Compound & Symmetry & Case & Functional & Result \\
\hline
K$_4$Tb$_3$HoS$_8$ & R$\bar{3}$m & - & r2SCAN+rVV10 & m$_h$* (ab plane) 0.61 mₑ; hole mass parallel to the c-axis 3.6 mₑ \\
Cu$_3$Co$_9$O$_{16}$ & C222 & - & r2SCAN+U & splitting between the top valence band and the next same-spin band 0.00 eV \\
SiTe$_2$ & P2$_1$/c & - & r2SCAN+rVV10 shifted to the HSE06 gap & long-wavelength refractive index 2.85; electronic dielectric constant 8.12; index of refraction at 589 nm 3.32; optical birefringence (λ → ∞) 0.217; birefringence at 589 nm 0.507; optical absorption edge at 1 μm⁻¹ (direct transitions only) 1.87 eV \\
Mg$_2$Pt$_5$GaB$_2$ & P4/mbm & - & DFT-r2SCAN & ⟨V$_{Bader}$⟩(Mg) 5.3 Å³; ⟨V$_{Bader}$⟩(Pt) 20.1 Å³; ⟨V$_{Bader}$⟩(Ga) 11.2 Å³; ⟨V$_{Bader}$⟩(B) 7.3 Å³ \\
Ba$_3$InSb$_3$ & Cmce & antimony-121 Mössbauer spectra & r2SCAN+rVV10 & mean IS (vs. InSb) 0.73 mm/s \\
ZnNiF$_5$ & P2$_1$/c & - & r2SCAN+U & bandgap pressure coefficient α$_P$ 10.0 meV/GPa; calculated V(dE_g/dV) -0.66 eV; calculated dE_g^dir/d ln V -0.46 eV; logarithmic volume derivative of the magnetic moment 0.49; bulk modulus 65.7 GPa \\
ordered Rb$_{1.5}$K$_{0.5}$MgH$_4$ & P$\bar{3}$m1 & - & r2SCAN shifted to the HSE06 gap & optical absorption edge at 1 μm⁻¹ (direct transitions only) 5.18 eV; calculated absorption onset relative to the band gap 0.24 eV; optical absorption edge at 10 μm⁻¹ (direct transitions only) 5.44 eV; optical absorption coefficient for vertical transitions at a wavelength of 589 nm 0.00 per μm; ideal solar cell efficiency for a 0.5 μm thick absorber with direct absorption only 0.0 % \\
MgPtAl & Pnma & - & DFT-r2SCAN & calculated electronic band gap E$_g$ with SOC included 0.00 eV \\
RhIr$_4$ & I4/m & - & DFT-r2SCAN & ΔH$_f$ -0.02 eV per atom \\
NaTl3Cl6 & P21/c & - & r2SCAN+rVV10 shifted to the HSE06 gap & long-wavelength refractive index 1.97; electronic dielectric constant 3.86; index of refraction at 589 nm 2.04; optical birefringence (λ → ∞) 0.006; birefringence at 589 nm 0.010; V$_d$ 16 \\
RuSn & Pm$\bar{3}$m & - & DFT-r2SCAN & ruthenium 4d density of states at the Fermi energy per eV per ruthenium atom 0.25; tin 5s density of states at the Fermi energy per eV per tin atom 0.036; tin 5p density of states at the Fermi energy per eV per tin atom 0.028 \\
CaZrN2 & R-3m & - & DFT-r2SCAN & electron effective mass in the ab plane 0.31 mₑ; effective mass of electrons along the crystallographic c axis 0.32 mₑ \\